PBEsol predicts that K2Rb2SeSO6 [P3m1, trigonal] (remark: doubtful: the cell and its end members may not have kept one structure) has an energy of mixing from K4SeSO6 and Rb4SeSO6 in the P3m1 structure of -3.399 meV/atom.